Calculated properties

Crystal; Symmetry; Method; Result
ScCo₂Ga₃; P6/mmm; r2SCAN; "ħω_p 2.59 eV; rms electron group velocity at E_F 2.37 ×10⁵ m/s; ρλ 20.4 ×10⁻¹⁶ Ω m²; smallest principal plasma frequency 2.22 eV; largest intraband plasma frequency 3.20 eV; ρλ product along the best axis 16.2 ×10⁻¹⁶ Ω m²"
CaMg₅; Cmmm; r2SCAN; "ħω_p 6.09 eV; rms electron group velocity at E_F 8.17 ×10⁵ m/s; ρλ 11.3 ×10⁻¹⁶ Ω m²; smallest principal plasma frequency 5.93 eV; largest intraband plasma frequency 6.27 eV; ρλ product along the best axis 10.8 ×10⁻¹⁶ Ω m²"
ordered Y₃CSe₁.₅S₀.₅; C2/m; r2SCAN; "ħω_p 3.20 eV; rms electron group velocity at E_F 4.99 ×10⁵ m/s; ρλ 25.7 ×10⁻¹⁶ Ω m²; smallest principal plasma frequency 2.77 eV; largest intraband plasma frequency 3.54 eV; ρλ product along the best axis 21.3 ×10⁻¹⁶ Ω m²"
Sc₅CCl₈; C2/m; r2SCAN; "ħω_p 1.89 eV; rms electron group velocity at E_F 2.95 ×10⁵ m/s; ρλ 42.5 ×10⁻¹⁶ Ω m²; smallest principal plasma frequency 0.30 eV; largest intraband plasma frequency 3.23 eV; ρλ product along the best axis 14.6 ×10⁻¹⁶ Ω m²"
YPdP; P2₁/m; r2SCAN; "ħω_p 1.03 eV; rms electron group velocity at E_F 2.58 ×10⁵ m/s; ρλ 133 ×10⁻¹⁶ Ω m²; smallest principal plasma frequency 0.74 eV; largest intraband plasma frequency 1.17 eV; ρλ product along the best axis 100 ×10⁻¹⁶ Ω m²"
BaCa2Au2; Cmc21; r2SCAN; "ħω_p 2.43 eV; rms electron group velocity at E_F 3.25 ×10⁵ m/s; ρλ 30.3 ×10⁻¹⁶ Ω m²; smallest principal plasma frequency 2.14 eV; largest intraband plasma frequency 2.66 eV; ρλ product along the best axis 25.4 ×10⁻¹⁶ Ω m²"
BaCu₂Sb₄; Fddd; r2SCAN+rVV10; "ħω_p 2.20 eV; rms electron group velocity at E_F 4.38 ×10⁵ m/s; ρλ 46.8 ×10⁻¹⁶ Ω m²; smallest principal plasma frequency 1.99 eV; largest intraband plasma frequency 2.37 eV; ρλ product along the best axis 39.7 ×10⁻¹⁶ Ω m²"
Pd₂Zn₅; C2/c; r2SCAN; "ħω_p 6.49 eV; rms electron group velocity at E_F 8.93 ×10⁵ m/s; ρλ 11.1 ×10⁻¹⁶ Ω m²; smallest principal plasma frequency 5.76 eV; largest intraband plasma frequency 6.88 eV; ρλ product along the best axis 10.1 ×10⁻¹⁶ Ω m²"
MgRh₂Ga; Fm-3m; r2SCAN; "ħω_p 6.08 eV; rms electron group velocity at E_F 8.46 ×10⁵ m/s; ρλ 11.5 ×10⁻¹⁶ Ω m²"
Mg2FeGe2; C2/m; r2SCAN; "ħω_p 1.97 eV; rms electron group velocity at E_F 2.96 ×10⁵ m/s; ρλ 40.4 ×10⁻¹⁶ Ω m²; smallest principal plasma frequency 1.88 eV; largest intraband plasma frequency 2.07 eV; ρλ product along the best axis 37.7 ×10⁻¹⁶ Ω m²"
Gd₂RhAl₃; P6₃/mmc; r2SCAN; "ħω_p 2.25 eV; rms electron group velocity at E_F 3.26 ×10⁵ m/s; ρλ 35.1 ×10⁻¹⁶ Ω m²; smallest principal plasma frequency 1.78 eV; largest intraband plasma frequency 2.97 eV; ρλ product along the best axis 22.1 ×10⁻¹⁶ Ω m²"
ScZrGa₄; Imm2; r2SCAN; "ħω_p 3.66 eV; rms electron group velocity at E_F 4.93 ×10⁵ m/s; ρλ 19.6 ×10⁻¹⁶ Ω m²; smallest principal plasma frequency 2.80 eV; largest intraband plasma frequency 4.09 eV; ρλ product along the best axis 16.4 ×10⁻¹⁶ Ω m²"
Y₃Ni₄B₄N₃; I4/mmm; r2SCAN; "ħω_p 4.22 eV; rms electron group velocity at E_F 4.52 ×10⁵ m/s; ρλ 13.1 ×10⁻¹⁶ Ω m²; smallest principal plasma frequency 3.87 eV; largest intraband plasma frequency 4.38 eV; ρλ product along the best axis 12.2 ×10⁻¹⁶ Ω m²"
Tb5Ge3B; P63/mcm; r2SCAN; "ħω_p 2.21 eV; rms electron group velocity at E_F 2.42 ×10⁵ m/s; ρλ 26.3 ×10⁻¹⁶ Ω m²; smallest principal plasma frequency 1.60 eV; largest intraband plasma frequency 3.09 eV; ρλ product along the best axis 13.7 ×10⁻¹⁶ Ω m²"
La₃Cu₄Al₂; C2/m; r2SCAN; "ħω_p 3.19 eV; rms electron group velocity at E_F 3.31 ×10⁵ m/s; ρλ 17.2 ×10⁻¹⁶ Ω m²; smallest principal plasma frequency 2.77 eV; largest intraband plasma frequency 3.49 eV; ρλ product along the best axis 15.4 ×10⁻¹⁶ Ω m²"
Sr₂Rh₃Ir; R-3m; r2SCAN; "ħω_p 4.20 eV; rms electron group velocity at E_F 4.10 ×10⁵ m/s; ρλ 13.2 ×10⁻¹⁶ Ω m²; smallest principal plasma frequency 4.04 eV; largest intraband plasma frequency 4.52 eV; ρλ product along the best axis 11.6 ×10⁻¹⁶ Ω m²"